1:2 ordered perovskite Ba3MgO9Ta2
functional: evGW0@r²SCAN
calculated electronic band gap: 5.38 eV